{"formula": "MgAuGa", "sg": "F-43m", "xc": "DFT (LDA)", "formation energy [eV/atom]": -0.4}
{"formula": "KCu3O2", "sg": "P-3m1", "xc": "AM05", "formation energy [eV/atom]": -0.6}
{"formula": "TiZnBi", "sg": "I4/mmm", "case": "+1.8% shear strain between [110] and [001]", "xc": "hybrid DFT (HSE06)", "remark": "without LO-TO splitting", "highest zone-center phonon frequency [cm-1]": 273}
{"formula": "ordered GaSe0.5S0.5", "sg": "R3m", "xc": "r2SCAN+D3(BJ)", "lattice constant a [Å]": 3.666, "lattice constant c [Å]": 23.61, "density [g/cm³]": 4.542, "mean distance to the nearest neighbour [Å]": 2.392, "shortest distance from Se to its first shell of neighbours [Å]": 2.430, "longest distance from Se to its first shell of neighbours [Å]": 2.430}